## Gd₃Y₁₃O₂₃ (space group P1), (13̄1) slab
DFT-r2SCAN results
surface energy σ: 1.02 J/m2

## NaSbO3 (space group Pm-3m), (100) surface
DFT-r2SCAN results
remark: may be polar
surface energy σ: 1.38 J/m2

## MgScZrN3 (space group P3m1), (01-12) surface
DFT-r2SCAN results
surface energy σ: 1.32 J/m2

## ZrN (space group P6₃/mmc), (213̄0) slab
DFT-r2SCAN results
surface energy σ: 2.49 J/m2

## ThNi2 (space group P6/mmm), (10-11) surface, no spin
DFT-r2SCAN results
surface energy σ: 1.30 J/m2

## ordered Hf₀.₁₂₅Ti₀.₈₇₅ (space group P6̄m2), (0001) slab
DFT-r2SCAN results
surface energy σ: 2.12 J/m2

## AgHg₆InSi₄O₄F₂₄ (space group P1), (221) slab
DFT-r2SCAN results
surface energy σ: 0.33 J/m2

## Ir₂Si₃Te₃ (space group R3̄), (101̄4) slab
r2SCAN+D4 results
surface energy σ: 1.20 J/m2

## Co₃NiAlSi₃ (space group P2₁), (110) slab, non-spin-polarized
DFT-r2SCAN results
surface energy σ: 2.25 J/m2

## ordered NaCd₀.₅Zn₀.₅Br₂ (space group I4̄2m), (102) slab
DFT-r2SCAN results
surface energy σ: 0.01 J/m2

## Ag₂CdGeS₄ (space group Pmn2₁), (010) slab
DFT-r2SCAN results
surface energy σ: 0.21 J/m2

## MgFeIr2 (space group Fm-3m), (311) surface
DFT-r2SCAN results
surface energy σ: 2.45 J/m2

## Th₄AuAs₃ (space group Cmcm), (131) slab
r2SCAN+rVV10 results
surface energy σ: 1.23 J/m2

## Zn₉Be₂Mn₂As₂Te₁₀ (space group P3m1), (011̄1) slab
r2SCAN+rVV10 results
surface energy σ: 0.70 J/m2

## K₄CdAsP (space group P2₁/m), (001) slab
DFT-r2SCAN results
surface energy σ: 0.18 J/m2

## Mn₄CuAl₄Ge (space group P4/m), (211) slab
DFT-r2SCAN results
surface energy σ: 1.28 J/m2

## SrAs₂O₆ (space group P3̄1m), (101̄1) slab
r2SCAN+rVV10 results
surface energy σ: 0.88 J/m2

## NbCr₂C₂ (space group R3̄m), (011̄5) slab
DFT-r2SCAN results
surface energy σ: 1.73 J/m2

## InSn₃Sb (space group Imma), (001) slab
r2SCAN+rVV10 results
surface energy σ: 0.61 J/m2

## BaMgTe2 (space group Pnma), (111) surface
r2SCAN+rVV10 results
surface energy σ: 0.58 J/m2

## FrRb₂As (space group Fm3̄m), (311) slab
DFT-r2SCAN results
surface energy σ: 0.14 J/m2

## Hf₄Ta₂ReC₃N₂ (space group P6₃/mmc), (101̄7) slab
DFT-r2SCAN results
surface energy σ: 2.68 J/m2

## wurtzite MnO, (101̄0) slab
DFT-r2SCAN results
surface energy σ: 0.96 J/m2

## Mn₂FeRu (space group I4/mmm), (111) slab
DFT-r2SCAN results
surface energy σ: 2.26 J/m2

## Mo₃Cr (space group P4/nmm), (102) slab
DFT-r2SCAN results
surface energy σ: 3.09 J/m2

## Ni₃InN (space group Pm3̄m), (310) slab, non-spin-polarized
DFT-r2SCAN results
surface energy σ: 1.41 J/m2

## VFe (space group I4/mcm), (111) slab
DFT-PBEsol results
surface energy σ: 2.68 J/m2

## In₆IrO₁₂ (space group R3̄), (0001) slab
DFT-r2SCAN results
surface energy σ: 0.79 J/m2

## ordered Cs₀.₂₅K₀.₅Li₀.₂₅Ge₀.₅Si₀.₅ (space group P2₁2₁2₁), (010) slab
DFT-r2SCAN results
surface energy σ: 0.33 J/m2

## Ti₂VGa (space group F4̄3m), (100) slab
DFT-r2SCAN results
surface energy σ: 1.81 J/m2

## B₃AsP₂ (space group Imm2), (100) slab
r2SCAN+rVV10 results
surface energy σ: 2.10 J/m2

## RbK2LiGe3Si (space group Pmn21), (101) surface
DFT-r2SCAN results
remark: may be polar
surface energy σ: 0.31 J/m2